Simulation summary

Compound, Space group, System, Functional, Remark, E_vac − E_VBM [eV]
AgGaOS, P21/c, "(001) surface, 11.6 Å film", DFT (r2SCAN), -, 6.3
GaTaO4, Pna21, "(010) surface, 13.9 Å film", DFT (PBEsol), -, 8.0
(11-20)-oriented rhombohedral AgBr3 surface, "R-3m, rhombohedral", d_slab = 12.5 Å, HSEsol, -, 6.9
(001)-oriented orthorhombic KLiO surface, "Cmce, orthorhombic", d_slab = 12.8 Å, r2SCAN+D3(BJ)-ATM, -, 4.3
(100)-oriented monoclinic GaI2 surface, "C2, monoclinic", d_slab = 20.6 Å, DFT (PBEsol), -, 6.3
(010)-oriented monoclinic IrSb2 surface, "P2_1/c, monoclinic", d_slab = 13.1 Å, HSE12, -, 5.0
Sb4STe5, -, atomically thin sheet, hybrid DFT (HSE06), -, 5.2
(100)-oriented tetragonal GaAl2N3 surface, "I-4m2, tetragonal", d_slab = 6.3 Å, DFT (r2SCAN), -, 5.9
(0001)-oriented hexagonal Ba3AlN3 surface, "P6_3/m, hexagonal", d_slab = 11.1 Å, r2SCAN+D3(BJ)-ATM+SOC, -, 2.8
(010)-oriented monoclinic In2B2As3Sb surface, "Cm, monoclinic", d_slab = 9.3 Å, optB88-vdW, -, 4.7
(100)-oriented tetragonal Al5P4Sb surface, "I-4, tetragonal", d_slab = 17.7 Å, r2SCAN+rVV10, -, 5.2
ThCrS3, Pnma, "(100) surface, 7.1 Å film", DFT (r2SCAN), not the ground state, 4.7
Na3H2I, Immm, "(100) surface, 8.6 Å film", DFT (r2SCAN), -, 5.1
In2SSe2, C2/m, "sheet, 1 layer", r2SCAN+rVV10, -, 6.5
(110)-oriented orthorhombic SrCuMnSe3 surface, "Cmcm, orthorhombic", d_slab = 3.7 Å, hybrid DFT (HSE06), -, 5.2
rhombohedral VSe2, "R3m, rhombohedral", "atomically thin sheet, 2-layer", r2SCAN+rVV10, doubtful, 5.5